compound; space group; functional; result
hexagonal GaBNAs; P6̄m2, #187; rev-vdW-DF2; "Voigt–Reuss–Hill shear modulus 41.14 GPa; VRH Young's modulus 103.0 GPa; elastic constant C11 371.4 GPa; elastic constant C12 128.3 GPa; elastic constant C13 2.66 GPa; elastic constant C33 25.46 GPa"
Cs2SrCaBr6; Fm-3m; PBEsol; "Voigt–Reuss–Hill shear modulus 9.26 GPa; VRH Young's modulus 24.16 GPa; elastic constant C11 48.16 GPa; elastic constant C12 6.72 GPa; elastic constant C44 5.03 GPa"
Cs2SrZn2Se3S; Cm; PBEsol; "Voigt–Reuss–Hill shear modulus 15.42 GPa; VRH Young's modulus 38.07 GPa; highest zone-center phonon frequency of the computed cell 249.0 1/cm; excess enthalpy over a mechanical mixture of C2/m Cs₂SrZn₂Se₄ and C2/m Cs₂SrZn₂S₄ 8.577 meV/atom; νH 0.234; longitudinal sound velocity vl (polycrystalline) 3.065 km/s"
trigonal GeSb₄Se₇; P3̄m1, #164; optPBE-vdW; "Voigt–Reuss–Hill shear modulus 20.38 GPa; VRH Young's modulus 50.22 GPa; elastic constant C11 82.97 GPa; elastic constant C12 21.91 GPa; elastic constant C13 17.27 GPa"